Calculated properties

formula & symmetry & case & theory & cell volume per atom [Å3/atom] \\
\hline
Li$_2$Ag$_2$TiSe$_4$ & C222, orthorhombic & - & DFT-PBEsol & 25 \\
YAg$_2$Zn$_2$ & I4/mmm, tetragonal & (110) in-plane biaxial strain of +2.4% & DFT-PBEsol & 19 \\
Li$_6$Br$_2$ICl$_3$ & P1, triclinic & - & DFT-PBEsol & 23 \\
N$_2$SeS$_2$O$_2$ & C2/c, monoclinic & at a pressure of 0.5 GPa & rVV10 & 17 \\